r²SCAN gives neutral v_Ag (12-fold site) in SrAg₅Al₇ (Cm) (periodic cell with 26 atoms) a mean outward NN displacement Δr around the defect of -0.032 Å and a greatest distance moved by any host atom of 0.199 Å. r²SCAN gives neutral v_Ga (next to 4 Au and 6 Cu) in Au₃Cu₇Ga₄ (P1̄) (periodic cell with 28 atoms) a mean outward NN displacement Δr around the defect of -0.173 Å and a greatest distance moved by any host atom of 1.222 Å. r²SCAN predicts that neutral Ni_Fe (next to 4 Ni, 4 Pd and 4 Pt) in Fe₂Pt₂PdNi₃ (P4mm) (periodic cell with 32 atoms) has a mean outward NN displacement Δr around the defect of 0.003 Å and a greatest distance moved by any host atom of 0.017 Å. r2SCAN+D3(BJ) predicts that neutral v_Sb (next to 1 Se and 5 Te) in Sb₂SeTe₂ (P2₁/m) (periodic cell with 40 atoms) has a mean outward NN displacement Δr around the defect of -0.058 Å and a greatest distance moved by any host atom of 0.218 Å. r²SCAN predicts that neutral Sc_Al (8-fold site) in Ca₂ScPt₄Al₃ (P4̄m2) (periodic cell with 30 atoms) has a mean outward NN displacement Δr around the defect of 0.048 Å and a greatest distance moved by any host atom of 0.097 Å. r2SCAN+D3(BJ) predicts that neutral Mo_Ti (site 1 of 2) in ordered TiW₀.₅Mo₀.₅S₄ (Pmm2) (periodic cell with 24 atoms) has a mean outward NN displacement Δr around the defect of -0.015 Å and a greatest distance moved by any host atom of 0.038 Å. r²SCAN gives a neutral Sn vacancy (3-fold site) in Ca3Pd2Sn3 (P-1) (32-atom cell) a mean outward NN displacement Δr around the defect of -0.095 Å and a greatest distance moved by any host atom of 0.324 Å. r²SCAN predicts that neutral Ru_Th in ThRuSi₃ (I4mm) (periodic cell with 25 atoms) has a mean outward NN displacement Δr around the defect of -0.010 Å and a greatest distance moved by any host atom of 0.225 Å.